DFT results

Formula; Symmetry; System; Method; Remark; top zone-centre optical mode [cm^-1]
Mg2SrN2; P-3m1; -1.2% (0001) biaxial strain; PBE; without LO-TO splitting; 482
NbTa2Si6; C222; -; MACE-MPA-0 (machine-learned potential); without LO-TO splitting; 394